PBE0-D3(BJ)//ωB97X-D3(BJ) run on the gas-phase abstraction MoO2F2 + SiCl3 → MoO2F + SiCl3F (remark: the same calculation in ωB97M-V missed its lab check on transition metals' reaction enthalpies) finished: heat of reaction ΔH at 298 K = -79.9 kJ mol⁻¹
PBE0-D3(BJ) on r2SCAN+rVV10 geometries run on CaMgSi2O6 (amorphous), reaction Ca-O + NH3 → Ca-NH2 + H-O of one molecule with one Ca-O bond, one typical bond of length 2.36 Å, attacked Ca linked to 6 O, leaving O linked to 1 Si, 1 Mg and 1 Ca making 104° and 129° with the bond (remark: barely checked against measurements; a learned potential made the glass; other bonds change too; probably about 0.2 eV too low, to judge by coupled cluster on molecules; the search is unsure in glasses with a metal; includes the molecule's move from another atom, where it may react more easily; the attacked bond doesn't fully break) finished: ΔE‡ relative to the molecule's lowest minimum beside the bond = 2.47 eV
hybrid DFT (HSE06) run on triclinic ordered GeSe0.75S0.25 (P-1), Cr_Ge, ordered alloy, Wyckoff 2i, site coordination 1 S + 2 Se, d_avg = 2.53 Å (remark: this method missed its lab check) finished: highest stable charge state = 0.00 e, lowest stable charge state = -1 e
DFT (r2SCAN) run on amorphous indium gallium zinc oxide with an atomic ratio of In:Ga:Zn = 1:4:1, In atom (neighbours O at 2.06, 2.11, 2.15, 2.16 and 2.25 Å; nearest metal Zn at 3.07 Å; 4.35 Å from the defect) at an O vacancy with one H 3.7 Å away (charge 0; as H on metal; the missing O was bonded to 3 Ga; the metals nearest to the vacant site are Ga at 1.5 Å, Zn at 2.1 Å, Ga at 2.6 Å, Ga at 3.1 Å and In at 4.0 Å) (remark: not checked against measurements; a learned potential made the glass; this method's Ga and In couplings were 30 to 70% too small in two measured radicals; the isotropic part lacks core polarization; this form is never the stable one in HSE06) finished: isotropic hyperfine interaction with the indium-115 nucleus = 61.8 MHz, principal value of A(¹¹⁵In) with the smallest magnitude = 59.3 MHz, A_mid(¹¹⁵In) (hyperfine principal value of intermediate magnitude) = 60.1 MHz, ¹¹⁵In HFCC (largest-magnitude principal component) = 66.0 MHz
ωB97M-V/SMD//B3LYP-D4 with 12 explicit outer waters run on [Ga(H2O)6]3+ + C6H8N3O2- = [Ga(C6H8N3O2)(H2O)3]2+ + 3 H2O (aqueous), ligand, in any protonation state: L-histidinate (remark: this method missed its lab check; the method's mean absolute error on like measurements is 2.5 log units) finished: log10 of the association constant at 25 °C = 13.7, standard Gibbs free energy change for the reaction at 25 °C = -78.1 kJ mol⁻¹
r2SCAN with semicore states run on amorphous indium gallium zinc oxide with an atomic ratio of In:Ga:Zn = 2:1:2, Zn atom (bonded to 4 O at 1.87 to 2.23 Å), defect-free, melt-quenched sample 5 (remark: such values missed their lab check; a learned potential made the glass) finished: ⁶⁷Zn quadrupole coupling constant (C_Q) = 32.4 MHz
r2SCAN+rVV10 run on amorphous InGaZnO4 with 6.9 OH/nm², band of the N-H stretch of hydrogen-bonded NH bonded to C and Si (one mode per cell) at the reacting site before the step O-H* + O-SiH2(NHtBu)* → (O)2SiH2* + tBuNH2 (earlier: SiH2(NHtBu)2 binds at O-H and loses NHtBu as tBuNH2), 1.2 nm² surface cell (remark: such values missed their lab check in r2SCAN+rVV10; one small patch, and a learned potential made the glass) finished: wave number (harmonic) = 3323 cm^-1, harmonic frequency with H replaced by D = 2429 cm^-1
rev-vdW-DF2 run on cyclo[CH2CH2CH2CH2CH2CH](a) → cyclo[CH2CH2CH2CH2CHCH](a) + H(a) step on a Mo5Si3(110) slab with Si termination (remark: this method missed its lab check; the barrier may be too low, as DFT didn't follow the whole path) finished: reaction barrier measured from the adsorbed reactant = 1.09 eV
HSE06 on r2SCAN geometries run on amorphous In-Ga oxide (In:Ga = 1:2), Ga atom (bonded to 4 O; 2.78 Å from the defect) at interstitial H (charge -1; as H on metal; nearest metals Ga at 1.6 Å, In at 2.1 Å, Ga at 2.8 Å, Ga at 2.8 Å and Ga at 2.8 Å) (remark: such values missed their lab check; a learned potential made the glass; usually not the lowest form at this charge) finished: gallium-71 quadrupolar coupling C_Q = -10.3 MHz
LAK on r2SCAN geometries run on amorphous indium gallium zinc oxide with an atomic ratio of In:Ga:Zn = 1:2:1, Ga atom (bonded to 4 O; 2.30 Å from the defect) at interstitial H (charge +1; as a hydroxyl; nearest metals Ga at 2.3 Å, Ga at 2.6 Å, In at 2.7 Å, Ga at 2.8 Å and In at 3.0 Å) (remark: such values missed their lab check; a learned potential made the glass) finished: gallium-71 quadrupolar coupling C_Q = -22.9 MHz
r2SCAN+rVV10 run on wurtzite-type GaN with beryllium substituted on 4.17% and hafnium on 4.17% of the cation sites, stress-free, one Ga44Be2Hf2N48 SQS, most favourable unconstrained ferroelectric reversal path identified in a cell of 48 f.u. finished: volume per cation at the transition state = 23.14 Å³, c/a ratio at the transition state = 1.638, calculated energy gap (at the transition state) = 2.26 eV
optB88-vdW//rev-vdW-DF2 run on the reaction Mo(NH3)I2* → Mo(NH3)I* + I* on Mo/N-terminated β-Mo2N(001) (remark: the same calculation in rev-vdW-DF2 missed its lab check; the saddle has no imaginary mode on a rigid slab; the saddle is mainly another motion than the bond's breaking) finished: reaction barrier measured from the adsorbed reactant = 0.02 eV
binary-encounter-Bethe (BEB) theory on G0W0 levels//ωB97X-D3(BJ) run on gaseous SiMe2F, name: fluorodimethylsilicon (remark: this method missed its lab check) finished: maximum total electron-impact ionization cross section = 10.4 Å²
r2SCAN+rVV10 run on tetragonal (P42/nmc) Hf0.75Zr0.25O2 with uncompensated vacancies on 6.25% of the O sites, stress-free, one quasi-random Hf24Zr8O60 cell (remark: this method missed its lab check) finished: ΔE vs. Pca2_1 = 48.5 meV per formula unit
rev-vdW-DF2 run on *H2O2 → *OOH + *H on PF3*-precovered Rh(111), 3.0 PF3* nm⁻², supercell area of 1.01 nm² (remark: this method missed its lab check on clean surfaces' barriers; only an estimate, as no saddle converged; further bonds break past the saddle) finished: reaction barrier measured from the adsorbed reactant = 0.45 eV
DFT (r2SCAN) run on interstitial O in amorphous In-Ga-Zn oxide (In:Ga:Zn = 3:2:1), at a site where it rests at charge 0 as a peroxide ion, with O bonded to Ga at 1.89 Å, Ga at 2.06 Å, and O bonded to Ga at 2.08 Å, In at 2.15 Å, In at 2.34 Å (remark: a learned potential made the glass; not checked against measurements, and a related check on crystals missed; a single hole may be bound too weakly; one site in one model) finished: (0/-1) level's depth below the conduction band minimum = 0.62 eV, (-1/-2) level's depth below the conduction band minimum = 0.92 eV, (0/-1) level relative to the valence band maximum = 0.83 eV, (-1/-2) level relative to the valence band maximum = 0.53 eV
LAK on r2SCAN geometries run on CdTe (F-43m) with Cu on 3.12% of the Cd sites (4.5×10²⁰ cm⁻³), periodic array of neutral dopants, at the undoped r2SCAN+rVV10 lattice, no spin-orbit coupling (remark: not checked against measurements) finished: Fermi level position below the valence band maximum of the undoped host at the same hole concentration with a jellium background = 0.125 eV
optB88-vdW//rev-vdW-DF2 run on splitting of surface-bound SiH3CH3 into adsorbed SiH2CH3 and one hydrogen adatom on the silicon-terminated (110) face of Mo3Si precovered with 17.0 oxygen atoms per square nanometer, supercell area of 1.35 nm² (remark: the same calculation in rev-vdW-DF2 missed its lab check on clean surfaces' barriers; the layer has a lower arrangement that the search missed; the surface itself rearranges; counts from the reactant's rearranged layer; the top may be too high, as its layer is in a higher form than the reactant's; the search may have missed a lower arrangement of the layer; may include a further rebuilding of the surface; it binds differently on the clean surface) finished: transition-state destabilisation relative to the clean surface, both energies referenced to the gas (positive = less stable) = 1.09 eV
r2SCAN + T-matrix and Boltzmann transport run on AlSb (aluminum antimonide), W_Al, charge state +1, 2 unpaired electrons, free-carrier scattering neglected, defect concentration 1 × 10²⁰ cm⁻³ (remark: this method missed its lab check on dopants that give free carriers; the defect's scattering is probably a little low; leaves out scattering by the defect's spin or reorientation) finished: phonon thermal conductivity degradation (T = 300 K) = 64 %, excess thermal resistivity at 300 K = 29 m K/kW
r2SCAN+rVV10 run on otherwise clean InAs(001)-β2(2×4) surface, reaction H* + H* → H2(g) (recombinative desorption) at a threefold atom at the trench's edge and the dimer atom that it bears (In-H and As-H), 2.96 nm² supercell finished: zero-point energy correction to the activation energy = -0.09 eV, zero-point vibrational contribution to the energy of reaction to the separated products = -0.10 eV
r2SCAN ΔSCF on r2SCAN+rVV10 geometries run on amorphous HfO2 with 6.7 OH groups/nm², surface Hf atom (bonded to 6 O, and to Cl of the adsorbate; 1.3 Å below the adsorbate-free surface's top heavy atom) beside reacted GeCl4 (split into Cl3Ge (on O) and Cl (on Hf)), coverage 0.84 × 10¹⁴ cm⁻² (remark: its lab check passed, but had no case like this; one small patch, and a learned potential made the glass; other products may be lower; less sure for a transition metal in a compound) finished: XPS chemical shift of Hf 4f7/2 from the substrate component = 0.89 eV, ΔBE_initial(Hf 4f7/2) vs. substrate peak = 0.72 eV, final-state (screening) contribution to the Hf 4f7/2 binding energy shift from the substrate line = 0.17 eV
DFT (r2SCAN) run on Ge, As_Ge–B_Ge, at the measured lattice, charge 0, C3v symmetry, local vibrational mode: the 2nd highest of 2 finished: KE(defect B)/KE(mode) = 0.93, squared amplitude of the normalised mass-weighted eigenvector on one As atom at a distance of 2.19 Å from the defect B = 0.03, angular deviation from ⟨111⟩ of the motion of the boron atom in the defect = 0 deg
hybrid DFT (HSE06) run on an O vacancy in amorphous In-Si-Zn oxide (In:Si:Zn = 3:1:2), mean over 3 sites with 2 In + 1 Zn around the O site (remark: a learned potential made the glass; not checked against measurements; the RPA puts such levels lower in energy; leaves out sites that trap nothing; some of its traps are shallow in r2SCAN, and may ionise in a larger cell) finished: (+2/0) level's depth below the conduction band minimum = -0.07 eV, (+2/0) charge transition level below the conduction band minimum, after any downhill hop in each charge state = -0.09 eV, EC − ε(+2/0), both charge states at one site = 0.01 eV
r2SCAN+rVV10 run on OH-terminated anatase TiO2(001) (4.7 terminal OH nm⁻²), surface Ti atom (bonded to 5 O, and to O of the adsorbate; 1.6 Å below the adsorbate-free surface's top heavy atom) beside the adsorbed product of the step O-Ti(C5Me5)(OMe)2* + H2O → O-Ti(C5Me5)(OH)(OMe)* + MeOH (earlier: Ti(C5Me5)(OMe)3 binds at O-H and loses OMe as MeOH), coverage 0.78 × 10¹⁴ cm⁻² (remark: the real surface's full reconstruction is left out; the product may have lower forms) finished: smallest bond length d(Ti–O) = 1.89 Å, largest bonded Ti–O distance = 2.04 Å, Ti(surface)-O(adsorbate) bond distance = 2.05 Å
harmonic transition-state theory on RPBE//rev-vdW-DF2 run on the reaction IrCl(CO)* → IrCl* + CO* on Al/Ir-terminated IrAl(110) precovered with 4.9 I per nm², 1.02 nm² cell finished: log10(kf/s⁻¹) at 200 °C = -6.1, log10(kf/s⁻¹) at 300 °C = -2.8, log10(kf/s⁻¹) at 400 °C = -0.4, log10 of the backward rate constant in site⁻¹ s⁻¹ at 300 °C and unit coverages = -4.1
DFT (r2SCAN) run on TiN(001)/m-ZrO2(010)/TiN(001) (+5.5 O/nm²), Ti atom (bonded to 5 N at 1.98 to 2.47 Å, 1 O at 2.02 Å and 1 F at 2.05 Å; bonded to the added F; 0.3 Å outside the electrode's outer plane) at interstitial F (2.1 Å into the monoclinic ZrO2(010) from the electrode's outer plane) in a stack (remark: one small model of the interface; includes a wider rearrangement of the stack) finished: ground-state atoms-in-molecules (AIM) charge on Ti = 2.10 e
hybrid DFT (HSE06) run on amorphous In-Zn-O with In:Zn = 2:1, O vacancy with one H 3.3 Å away (charge 0; as H on metal; the missing O was bonded to 1 In and 2 Zn; the metals nearest to the vacant site are In at 2.0 Å, In at 2.0 Å, In at 2.6 Å, In at 2.7 Å and In at 3.8 Å) (remark: not checked against measurements; a learned potential made the glass; it may ionize in a larger cell) finished: energy relative to the average of the two neighboring charge states (positive if this form is never stable) = 1.28 eV
harmonic transition-state theory on r2SCAN+rVV10//rev-vdW-DF2 run on dmap release from surface-bound AlH2(dmap) on Al-terminated NiAl(100), with both fragments remaining adsorbed, dmap: 1-dimethylamino-2-propoxide (remark: the same calculation in rev-vdW-DF2 missed its lab check on barriers; only an estimate, as no saddle converged) finished: log10(kf/s⁻¹) at 200 °C = -6.3, log10(kf/s⁻¹) at 300 °C = -2.8, log10(kf/s⁻¹) at 400 °C = -0.3, log10 of the backward rate constant in site⁻¹ s⁻¹ at 300 °C and unit coverages = 0.6, log10 of the reaction probability per incident gas molecule at 300 °C = 0.0
DD-PBE0 on HSE06 geometries run on alpha-Al2O3 (R-3c), Be_Al, Q = +1, S = 1, ~C1 finished: total aluminum spin population = -0.04 electrons, total beryllium spin population = 0.00 electrons, total oxygen spin population = 2.04 electrons
DFT (r2SCAN) run on amorphous indium gallium zinc oxide with an atomic ratio of In:Ga:Zn = 3:1:1, Zn atom (bonded to 3 O; to 4 O without the defect; 2.57 Å from the defect) at an O vacancy holding one H (charge +1; as H on metal; the missing O was bonded to 3 In and 1 Zn; nearest metals In at 2.1 Å, In at 2.2 Å, Zn at 2.6 Å, In at 2.7 Å and Zn at 2.9 Å) (remark: not checked against measurements; a learned potential made the glass; without the cell's charged background, about 0.2 eV higher per unit of positive charge; with the core hole its sign may differ) finished: initial-state Zn 1s core-level binding energy shift relative to the Zn average in the defect-free film = 0.73 eV, ΔEB(Zn 1s, initial state) with respect to the same site in the defect-free cell = 0.74 eV
rev-vdW-DF2 run on (0001) surface of β-Si3N4 bearing 6.0 NH2 and 6.0 NH per square nanometer, band of the free N-H stretch of weakly hydrogen-bonded NH2 bonded to Si (one mode per cell) at the reacting site before the step N-HfCl2(NH2)* + NH3 → N-HfCl(NH2)2* + HCl (earlier: HfCl4 binds at N-H and loses Cl as HCl, then NH3 replaces the grafted group's Cl with NH2, releasing HCl), 1.5 nm² surface cell (remark: such values missed their lab check in r2SCAN+rVV10) finished: wave number (harmonic) = 3443 cm^-1
r2SCAN molecular dynamics run on initially bare Mo(110), then modified (added H: 14.3 per nm²), recoil ejection of MoH from the surface, kick along the outward normal to the group MoH as a whole with ligands that it shared with its neighbours, which has 10 Mo-Mo, 2 Mo-H and 2 H-Mo bonds to the surface and whose Mo lies 1.08 Å below the highest atom, 0.84 nm² cell at 0 K, one trajectory after a recoil of 8.426 eV, the departing fragment being the kicked atoms with any ligands that hung on them, less any that have broken away finished: fragment rise at 144.26 fs = 3.51 Å, fragment rise at 194.8 fs = 4.00 Å